Formula  Symmetry  Method  Remark  Result
Nb3N2  P6322  r²SCAN  -  calculated band gap 0.00 eV
Fe5NaO8  #165  r2SCAN+U  -  compression modulus 120 GPa
MoNbCo2S6  #156  r2SCAN+rVV10  -  cell volume per atom 16.4 Å3/atom
SnZn2Sb2  #63  r2SCAN+rVV10  -  cell volume per atom 28.1 Å3/atom
In3Ti2N5  Cmc21  r²SCAN  -  calculated Eg (direct) 0.78 eV
Hf3P4  #62  r2SCAN+rVV10  -  cell volume per atom 17.8 Å3/atom
Be7C2N2  P-4m2  r²SCAN  -  mass density 2.56 g cm⁻³; energy above the convex hull of competing phases 89 meV atom⁻¹; cohesive energy per atom 5.29 eV/atom
Sn2ZnSb2  #12  r2SCAN+rVV10  -  formation energy from the elements -0.03 eV/atom
Ti4SiAs3  P-6m2  r²SCAN  -  compression modulus 126 GPa
Cu2PtRuO5  P2/m  r²SCAN  the magnetic order is undecided  net magnetization 0.06 μB/atom
(10-10)-oriented CuNi2Li6N3 surface  #164  r²SCAN  -  surface energy per unit area 0.50 J/m^2
ScNbFe3Ge  P63mc  r²SCAN  -  calculated band gap 0.00 eV